TiHf3S5Se3 [P3m1]
functional: rVV10
B_0: 37 GPa

AlYZn4 [P6/mmm, No. 191]
functional: DFT-PBEsol
B_0: 86 GPa

Ba3SrPt2I2 [Pm, No. 6]
functional: DFT-r2SCAN
B_0: 27 GPa

ZrW2N3 [Cm]
functional: DFT-PBEsol
B_0: 341 GPa

Cd3Pt4Hg [I4/mmm]
functional: DFT-HSE06
B_0: 155 GPa

Ti4CdC2P [P-6m2, No. 187]
functional: DFT-PBEsol
B_0: 148 GPa

In4SnGeS2 [I-4, No. 82]
functional: DFT-PBEsol
B_0: 46 GPa

Y2SiSe [R-3m]
functional: DFT-PBEsol
B_0: 73 GPa

Pb2AlNbO6 [P4/mmm, No. 123]
functional: MACE-MPA-0 (machine-learned potential)
B_0: 166 GPa

NaRuPb2O6 [R3, No. 146]
functional: DFT-PBEsol
B_0: 71 GPa

Sc2Au2C [R-3m]
functional: PET-OMat-S (machine-learned potential)
B_0: 101 GPa

PdTl2Cl6 [Fm-3m, No. 225]
functional: DFT-PBEsol
B_0: 20 GPa

NiAgCu2 [P2/m, No. 10]
functional: DFT-PBEsol
B_0: 166 GPa

Sn3HgSeTe3 [Amm2, No. 38]
functional: PET-MAD-S 1.6 (machine-learned potential)
B_0: 25 GPa

Ca2AuMg [P4/mmm, No. 123]
functional: PET-OMAD-S (machine-learned potential)
B_0: 38 GPa

Pb3Ge4 [R-3m, No. 166]
functional: PET-OMAD-S (machine-learned potential)
B_0: 42 GPa

BaMgPd2In2 [P-3m1]
functional: DFT-HSE06
B_0: 51 GPa

PbMg3TeSSe2 [Cm]
functional: MACE-MPA-0 (machine-learned potential)
B_0: 33 GPa

SrMgCdH6 [P312]
functional: PET-OMat-S+D3(BJ) (machine-learned potential)
B_0: 38 GPa

Mn2Co3Tl [Cmmm, No. 65]
functional: PET-OMat-S (machine-learned potential)
B_0: 148 GPa

Sc2HfN3 [Immm, No. 71]
functional: DFT-PBEsol
B_0: 237 GPa

TaNb2Mo5 [I4/mmm, No. 139]
functional: DFT-PBEsol
B_0: 247 GPa

BAlPSb [R3m, No. 160]
functional: DFT-PBEsol
B_0: 90 GPa

Ba8NiPt3 [R-3m, No. 166]
functional: DFT-PBEsol
B_0: 15 GPa

Cs4NaLi3Se4 [I-42m]
functional: PET-OMAD-S+D3(BJ) (machine-learned potential)
B_0: 25 GPa

Al4PN2Sb [P-4m2, No. 115]
functional: MACE-MPA-0 (machine-learned potential)
B_0: 116 GPa

Sr3LaFe4C4 [I4mm, No. 107]
functional: DFT-r2SCAN
B_0: 67 GPa

LiCaCl3 [R3c, No. 161]
functional: SevenNet-0 (machine-learned potential)
B_0: 18 GPa

GaAl4Sb5 [I-4m2, No. 119]
functional: DFT-PBEsol
B_0: 53 GPa

YLiSe2 [P-3m1, No. 164]
functional: PET-OMat-S+D3(BJ) (machine-learned potential)
B_0: 44 GPa

MgHfRuPt [F-43m]
functional: PET-MAD-S 1.6 (machine-learned potential)
B_0: 157 GPa

CdBe3Se3Te [R3m, No. 160]
functional: SevenNet-l3i5 (machine-learned potential)
B_0: 56 GPa